Calculated properties

Compound  Case  Method  Remark  log10 of the uptake rate on oxidised Ru over that on SiO<sub>2</sub> at 150 °C  log10 of the uptake rate on oxidised Ru over that on SiO<sub>2</sub> at 250 °C  log10 of the uptake rate on oxidised Ru over that on SiO<sub>2</sub> at 350 °C
disordered RuO2 layer on Ru(0001), with 3.8 OH per nm² (a model of ruthenium's native oxide) versus amorphous SiO2 with 4.1 OH per nm²  initial uptake of bis(tert-butylimido)bis(dimethylamido)molybdenum with no inhibitor, precursor at 10 Pa  transition-state theory on r²SCAN+rVV10 (no better than guessing on published processes)  this method missed its lab check on sticking probabilities; first steps on ideal surfaces, not a film's selectivity; one patch of a glass that a learned potential made; the slab has a lower form; this approach missed its lab check on selectivity; uptake on SiO2 may be too high; uptake on oxidised Ru may be too high  0.0  0.0  0.0